Computed values

amorphous InGaZnO4 surface at a coverage of 6.9 OH per nm², surface Ga atom (bonded to 3 O, and to O of the adsorbate; 1.5 Å below the adsorbate-free surface's top heavy atom) beside the adsorbed product of the step O-SnBr3* + H2O → O-SnBr2(OH)* + HBr (earlier: SnBr4 binds at O-H and loses Br as HBr), adsorbed at a surface density of 0.86 × 10¹⁴ per cm² by r2SCAN ΔSCF on r2SCAN+rVV10 geometries (remark: its lab check passed, but had no case like this; one small patch, and a learned potential made the glass; the surface is metastable, as it has a lower form; its calibration, in a metal, may not carry over; the product may have lower forms) -> Ga 2p3/2 BE (vs. E_vac of the adsorbate-free surface, one-point calibration to experiment) 1122.52 eV